Formula; Space group; System; Functional; Remark; Result
HfS2; P63/mmc; P on S's site; r²SCAN+rVV10 with HSE06 band edges; -; "transition level above valence band (0/-1) 0.75 eV; transition level below conduction band (0/-1) 1.13 eV"
ZnLa2BaS5; I4/mcm, tetragonal; N_S, Wyckoff position 16l (0.15, 0.65, 0.36); DD-RSH-CAM; -; "transition level above valence band (+3/+2) 0.05 eV; transition level below conduction band (+3/+2) 2.58 eV; transition level above valence band (+2/+1) 0.90 eV; transition level below conduction band (+2/+1) 1.72 eV; transition level above valence band (+1/-1) 1.13 eV; transition level below conduction band (+1/-1) 1.50 eV"
CaF2; Fm-3m; Na on Ca's site next to O on F's site; r²SCAN; the host may rearrange around Na_Ca–O_F(+1); transition level above valence band (+2/+1) -0.20 eV
K2NiF4-type Ca2SiO4; I4/mmm; N on O's site, site 4c at 0 0.5 0; r²SCAN with HSE06 band edges; -; "transition level above valence band (+1/0) 1.17 eV; transition level below conduction band (+1/0) 4.95 eV; transition level above valence band (0/-1) 2.29 eV; transition level below conduction band (0/-1) 3.84 eV"